Simulation summary

CrCoIr6 intermetallic (space group P4/mmm, No. 123) / r2SCAN / Vzz at the Cr nucleus: -0.18 ×10²¹ V/m² / η of the EFG at Cr: 0.00 / magnitude of the Cr quadrupole coupling constant: 0.666 MHz / highest-frequency Cr NQR line: 0.333 MHz
Tl2TiBr2Cl4 (space group C2/m) / r2SCAN+rVV10 / Vzz at the Tl nucleus: 4.16 ×10²¹ V/m² / η of the EFG at Tl: 0.02 / Vzz at the Ti nucleus: 2.85 ×10²¹ V/m² / η of the EFG at Ti: 0.00 / magnitude of the Ti quadrupole coupling constant: 17.0 MHz / highest-frequency Ti NQR line: 3.65 MHz
silver zinc fluoride AgZnF5 (space group P-1, No. 2) / r2SCAN / Vzz at the Zn nucleus: -5.19 ×10²¹ V/m² / η of the EFG at Zn: 0.29 / magnitude of the Zn quadrupole coupling constant: 15.3 MHz / highest-frequency Zn NQR line: 4.52 MHz
strontium magnesium copper germanide SrMg2Cu2Ge2 (space group R-3m, No. 166) / r2SCAN / Vzz at the Sr nucleus: -1.38 ×10²¹ V/m² / η of the EFG at Sr: 0.00 / magnitude of the Sr quadrupole coupling constant: 10.2 MHz / highest-frequency Sr NQR line: 1.70 MHz / Vzz at the Mg nucleus: 0.55 ×10²¹ V/m² / η of the EFG at Mg: 0.00
copper cadmium indium selenide CuCd2InSe4 (space group Cm, No. 8) / r2SCAN+rVV10 / Vzz at the Cu nucleus: 3.03 ×10²¹ V/m² / η of the EFG at Cu: 0.32 / magnitude of the Cu quadrupole coupling constant: 16.1 MHz / highest-frequency Cu NQR line: 8.20 MHz / Vzz at the In nucleus: -5.37 ×10²¹ V/m² / η of the EFG at In: 0.48
SrAgTeI (space group R-3m) / r2SCAN+rVV10 / Vzz at the Te nucleus: -0.198 ×10²¹ V/m² / η of the EFG at Te: 0.00 / Vzz at the I nucleus: -0.98 ×10²¹ V/m² / η of the EFG at I: 0.00 / magnitude of the I quadrupole coupling constant: 16.3 MHz / highest-frequency I NQR line: 4.89 MHz
indium gallium iodide InGa2I3 (space group I4/mmm, No. 139) / r2SCAN+rVV10 / Vzz at the In nucleus: 2.78 ×10²¹ V/m² / η of the EFG at In: 0.00 / magnitude of the In quadrupole coupling constant: 51.9 MHz / highest-frequency In NQR line: 8.65 MHz / Vzz at the Ga nucleus: -1.24 ×10²¹ V/m² / η of the EFG at Ga: 0.00
ScCuZn3 intermetallic (space group P21/m, No. 11) / r2SCAN / Vzz at the Sc nucleus: 2.71 ×10²¹ V/m² / η of the EFG at Sc: 0.58 / magnitude of the Sc quadrupole coupling constant: 14.4 MHz / highest-frequency Sc NQR line: 2.98 MHz / Vzz at the Cu nucleus: -2.59 ×10²¹ V/m² / η of the EFG at Cu: 0.03
cesium sodium neptunium bromide CsNaNpBr6 (space group P-31c, No. 163) / r2SCAN+U / Vzz at the Cs nucleus: -3.60 ×10²¹ V/m² / η of the EFG at Cs: 0.00 / magnitude of the Cs quadrupole coupling constant: 0.299 MHz / highest-frequency Cs NQR line: 0.064 MHz / Vzz at the Na nucleus: 0.104 ×10²¹ V/m² / η of the EFG at Na: 0.00
Nb6InBi intermetallic (space group Pm-3, No. 200) / r2SCAN / Vzz at the Nb nucleus: -4.57 ×10²¹ V/m² / η of the EFG at Nb: 0.69 / magnitude of the Nb quadrupole coupling constant: 35.4 MHz / highest-frequency Nb NQR line: 5.66 MHz / Vzz at the In nucleus: 0.00 ×10²¹ V/m² / Vzz at the Bi nucleus: 0.00 ×10²¹ V/m²
MnCr3(PO4)6 (space group P1, No. 1) / r2SCAN+U / Vzz at the Mn nucleus: 0.34 ×10²¹ V/m² / η of the EFG at Mn: 0.28 / magnitude of the Mn quadrupole coupling constant: 2.69 MHz / highest-frequency Mn NQR line: 0.795 MHz
potassium nickel technetium oxide KNiTc2O8 (space group C2/m, No. 12) / r2SCAN+U / Vzz at the K nucleus: -2.69 ×10²¹ V/m² / η of the EFG at K: 0.11 / magnitude of the K quadrupole coupling constant: 3.92 MHz / highest-frequency K NQR line: 1.96 MHz / Vzz at the Ni nucleus: -1.29 ×10²¹ V/m² / η of the EFG at Ni: 0.25
calcium nickel germanide CaNiGe (space group P21/c, No. 14) / r2SCAN / Vzz at the Ca nucleus: -1.08 ×10²¹ V/m² / η of the EFG at Ca: 0.22 / magnitude of the Ca quadrupole coupling constant: 1.06 MHz / highest-frequency Ca NQR line: 0.227 MHz / Vzz at the Ni nucleus: -1.65 ×10²¹ V/m² / η of the EFG at Ni: 0.60
scandium molybdenum boride ScMoB2 (space group Amm2, No. 38) / r2SCAN / Vzz at the Sc nucleus: -0.63 ×10²¹ V/m² / η of the EFG at Sc: 0.02 / magnitude of the Sc quadrupole coupling constant: 3.36 MHz / highest-frequency Sc NQR line: 0.720 MHz / Vzz at the Mo nucleus: -5.62 ×10²¹ V/m² / η of the EFG at Mo: 0.00
scandium cobalt gold carbide Sc2CoAuC (space group P4/mmm, No. 123) / r2SCAN / Vzz at the Sc nucleus: -6.87 ×10²¹ V/m² / η of the EFG at Sc: 0.16 / magnitude of the Sc quadrupole coupling constant: 36.5 MHz / highest-frequency Sc NQR line: 7.81 MHz / Vzz at the Co nucleus: -7.17 ×10²¹ V/m² / η of the EFG at Co: 0.00
SrPdSn2 intermetallic (space group Cmcm, No. 63) / r2SCAN / Vzz at the Sr nucleus: 2.79 ×10²¹ V/m² / η of the EFG at Sr: 0.38 / magnitude of the Sr quadrupole coupling constant: 20.6 MHz / highest-frequency Sr NQR line: 3.39 MHz / Vzz at the Pd nucleus: -3.07 ×10²¹ V/m² / η of the EFG at Pd: 0.29
BaMgAlSn2 intermetallic (space group I-4m2, No. 119) / r2SCAN / Vzz at the Sn nucleus: -18.1 ×10²¹ V/m² / η of the EFG at Sn: 0.68
CoS2O6F2 (space group P-3, No. 147) / r2SCAN+U+rVV10 / Vzz at the F nucleus: 24.6 ×10²¹ V/m² / η of the EFG at F: 0.00
VFe4Rh intermetallic (space group F-43m, No. 216) / r2SCAN / Vzz at the V nucleus: 0.00 ×10²¹ V/m² / Vzz at the Fe nucleus: -5.77 ×10²¹ V/m² / η of the EFG at Fe: 0.00 / Vzz at the Rh nucleus: 0.00 ×10²¹ V/m²
BaSr2As (space group R3m) / r2SCAN+rVV10 / Vzz at the Ba nucleus: 2.02 ×10²¹ V/m² / η of the EFG at Ba: 0.00 / magnitude of the Ba quadrupole coupling constant: 11.5 MHz / highest-frequency Ba NQR line: 5.77 MHz / Vzz at the As nucleus: 7.31 ×10²¹ V/m² / η of the EFG at As: 0.00
Zr2TaRu intermetallic (space group Imm2, No. 44) / r2SCAN / Vzz at the Ta nucleus: 16.6 ×10²¹ V/m² / η of the EFG at Ta: 0.46 / magnitude of the Ta quadrupole coupling constant: 1274 MHz / highest-frequency Ta NQR line: 267 MHz / Vzz at the Ru nucleus: 1.97 ×10²¹ V/m² / η of the EFG at Ru: 0.09
francium tin chloride FrSn5Cl11 (space group C2/m, No. 12) / r2SCAN+rVV10 / Vzz at the Fr nucleus: -16.0 ×10²¹ V/m² / η of the EFG at Fr: 0.81
Sc3Co6Si2 (space group Im-3m) / r2SCAN / Vzz at the Sc nucleus: 1.56 ×10²¹ V/m² / η of the EFG at Sc: 0.00 / magnitude of the Sc quadrupole coupling constant: 8.32 MHz / highest-frequency Sc NQR line: 1.78 MHz / Vzz at the Co nucleus: 1.78 ×10²¹ V/m² / η of the EFG at Co: 0.91
LaAsO4 (space group I41/a) / r2SCAN / Vzz at the La nucleus: -4.23 ×10²¹ V/m² / η of the EFG at La: 0.00 / magnitude of the La quadrupole coupling constant: 21.1 MHz / highest-frequency La NQR line: 4.51 MHz / Vzz at the As nucleus: 3.05 ×10²¹ V/m² / η of the EFG at As: 0.00
manganese tin nitride Mn7SnN2 (space group P4/mmm, No. 123) / r2SCAN / Vzz at the Sn nucleus: 9.42 ×10²¹ V/m² / η of the EFG at Sn: 0.00 / Vzz at the N nucleus: -0.38 ×10²¹ V/m² / η of the EFG at N: 0.00 / magnitude of the N quadrupole coupling constant: 0.188 MHz / highest-frequency N NQR line: 0.141 MHz
cesium lithium cerium chloride Cs2LiCeCl6 (space group Fm-3m, No. 225) / r2SCAN+U / Vzz at the Cs nucleus: 0.00 ×10²¹ V/m² / Vzz at the Li nucleus: 0.00 ×10²¹ V/m² / Vzz at the Ce nucleus: 0.00 ×10²¹ V/m² / Vzz at the Cl nucleus: 2.97 ×10²¹ V/m² / η of the EFG at Cl: 0.00 / magnitude of the Cl quadrupole coupling constant: 5.87 MHz
ordered Mg0.5Cd0.5GeO3 (space group C2/c, No. 15) / r2SCAN / Vzz at the Ge nucleus: -10.7 ×10²¹ V/m² / η of the EFG at Ge: 0.52 / magnitude of the Ge quadrupole coupling constant: 50.7 MHz / highest-frequency Ge NQR line: 8.27 MHz
C10H18P2Pb (space group C2/c, No. 15) / r2SCAN+rVV10 / Vzz at the Pb nucleus: 13.5 ×10²¹ V/m² / η of the EFG at Pb: 0.18 / Vzz at the P nucleus: -8.42 ×10²¹ V/m² / η of the EFG at P: 0.39
YbFe2Si2 (space group I4/mmm) / r2SCAN / Vzz at the Fe nucleus: -1.59 ×10²¹ V/m² / η of the EFG at Fe: 0.00 / Vzz at the Si nucleus: 1.36 ×10²¹ V/m² / η of the EFG at Si: 0.00
ScAu2Sn intermetallic (space group Cmcm, No. 63) / r2SCAN / Vzz at the Sc nucleus: 2.26 ×10²¹ V/m² / η of the EFG at Sc: 0.63 / magnitude of the Sc quadrupole coupling constant: 12.0 MHz / highest-frequency Sc NQR line: 2.47 MHz / Vzz at the Sn nucleus: -12.4 ×10²¹ V/m² / η of the EFG at Sn: 0.66
Y2Pt3AgAl4 intermetallic (space group P-4m2, No. 115) / r2SCAN / Vzz at the Y nucleus: 5.05 ×10²¹ V/m² / η of the EFG at Y: 0.15 / Vzz at the Ag nucleus: 3.80 ×10²¹ V/m² / η of the EFG at Ag: 0.00
LaYNi4 (space group F-43m) / r2SCAN / Vzz at the La nucleus: 0.00 ×10²¹ V/m² / Vzz at the Y nucleus: 0.00 ×10²¹ V/m² / Vzz at the Ni nucleus: -3.13 ×10²¹ V/m² / η of the EFG at Ni: 0.00 / magnitude of the Ni quadrupole coupling constant: 12.2 MHz / highest-frequency Ni NQR line: 6.12 MHz